formula  space group  case  method  remark  result
Sc$_{2}$FeRu$_{3}$C$_{2}$P$_{2}$  Cm  (100) in-plane biaxial strain of +1.6%, no out-of-plane cell relaxation  LDA  -  density of states N(E) averaged over approximately E$_{F}$ ± 0.2 eV 0.415 states/eV per atom
La$_{2}$Au$_{2}$CuPt$_{3}$  Cm  -  vdW-DF3-opt2  -  density of states N(E) averaged over approximately E$_{F}$ ± 0.2 eV 0.330 states/eV per atom
ScTaCoSi$_{2}$  C2/m  -  GGA-PBEsol  -  density of states N(E) averaged over approximately E$_{F}$ ± 0.2 eV 0.678 states/eV per atom
Sr2CuPd3P4  P-4m2  +3% biaxial strain in the (001) plane  LDA (VWN)  doubtful  density of states N(E) averaged over approximately E$_{F}$ ± 0.2 eV 0.417 states/eV per atom
Ti$_{3}$Ru$_{4}$Sb  R$\bar{3}$m  using the Sc$_{3}$Ru$_{4}$Sb cell parameters  GGA-PBEsol  -  density of states N(E) averaged over approximately E$_{F}$ ± 0.2 eV 0.976 states/eV per atom
V$_{2}$Re$_{7}$  P$\bar{3}$m1  -  HSE  -  density of states N(E) averaged over approximately E$_{F}$ ± 0.2 eV 0.606 states/eV per atom
InZrN$_{2}$  P4/mmm  -  HSE12  -  density of states N(E) averaged over approximately E$_{F}$ ± 0.2 eV 0.202 states/eV per atom; average v$_{F}$ 10.75 10⁵ m/s
Ge$_{3}$Sn$_{4}$  P$\bar{3}$m1  -  r²SCAN  -  density of states N(E) averaged over approximately E$_{F}$ ± 0.2 eV 0.480 states/eV per atom
SmTi$_{2}$AlN  P4/mmm  at a pressure of 1.5 GPa  GGA-PBEsol  -  density of states N(E) averaged over approximately E$_{F}$ ± 0.2 eV 1.834 states/eV per atom; spin polarization P close to the Fermi level 58.52 %; highest spin moment of any atom 5.262 Bohr magnetons
Mg$_{2}$CdSnSe$_{4}$  Pmm2  -  LDA  -  density of states N(E) averaged over approximately E$_{F}$ ± 0.2 eV 0.103 states/eV per atom
Li$_{8}$In  I4/mmm  using the Li$_{8}$Ag cell parameters  LDA  doubtful: the k-mesh, or the interpolation on it, may be too coarse  density of states N(E) averaged over approximately E$_{F}$ ± 0.2 eV 0.402 states/eV per atom
Y$_{2}$Pt$_{4}$ZnGa$_{3}$  P$\bar{4}$m2  uniaxial [110] strain of -3.6%  r2SCAN+rVV10  -  density of states N(E) averaged over approximately E$_{F}$ ± 0.2 eV 0.396 states/eV per atom
PbZn$_{2}$SnTe$_{4}$  Pmmm  -  LDA  doubtful: the average over energy may be far from the value at the Fermi level itself, and can even change the other way  density of states N(E) averaged over approximately E$_{F}$ ± 0.2 eV 0.297 states/eV per atom
Hf$_{3}$Al  Pm$\bar{3}$n  -  HSE  -  density of states N(E) averaged over approximately E$_{F}$ ± 0.2 eV 0.824 states/eV per atom; VRH shear modulus G 59.12 GPa; polycrystalline Young's modulus (Hill) 149.7 GPa; C$_{11}$ 202.5 GPa; C$_{12}$ 58.92 GPa; C$_{44}$ 51.90 GPa
Fe4Co2PdNi  P4mm  +1% uniaxial strain along [110]  GGA-PBEsol  -  density of states N(E) averaged over approximately E$_{F}$ ± 0.2 eV 0.964 states/eV per atom; spin polarization P close to the Fermi level -69.30 %; highest spin moment of any atom 2.830 Bohr magnetons
MoInOF2  P4/mmm  -  LDA+SOC  -  density of states N(E) averaged over approximately E$_{F}$ ± 0.2 eV 0.595 states/eV per atom